DFT results

Na$_3$N [R$\bar{3}$m]
functional: r2SCAN+rVV10
crystal density: 1.17 g/cm³
decomposition energy ΔE$_d$ (compound minus competing phases): 36 meV per atom
cohesive energy (E$_{coh}$): 2.09 eV per atom
N(E$_F$): 0.30 per eV per atom

K$_5$BiMoO$_4$ [P2$_1$]
functional: r2SCAN meta-GGA
crystal density: 3.22 g/cm³
decomposition energy ΔE$_d$ (compound minus competing phases): 10 meV per atom
cohesive energy (E$_{coh}$): 3.77 eV per atom

Ti2MoHg [Fm-3m]
functional: r2SCAN+rVV10
crystal density: 9.79 g/cm³
decomposition energy ΔE$_d$ (compound minus competing phases): 125 meV per atom
cohesive energy (E$_{coh}$): 4.22 eV per atom
N(E$_F$): 0.82 per eV per atom

KYTe2 [R-3m]
functional: r2SCAN+rVV10
crystal density: 4.55 g/cm³
cohesive energy (E$_{coh}$): 4.23 eV per atom